First-principles data

Calculations on Zn substituting for Al near the a-Al₂O₃/a-InGaZn₄O₇ interface (at a depth of 0.4 Å in amorphous InGaZn₄O₇ from interface 1, 5-fold coordinated by O) with HISS (remark: one site in one model; the same calculation in HSE06 missed its lab check) yield an ε(0/-1) − E_VBM, a-InGaZn₄O₇ of 1.05 eV.
With HISS, we obtain for V_O near the a-HfO₂/a-InGaZn₄O₇ interface (6.6 Å from interface 2 in a-InGaZn₄O₇, coordinated by 1 Ga, 1 In and 2 Zn) (remark: one site in one model; one charge is only metastable; the glass itself may hold the carrier; a lower structure may be missing; the same calculation in HSE06 missed its lab check) an ε(+2/+1) − E_VBM, a-InGaZn₄O₇ of 3.73 eV.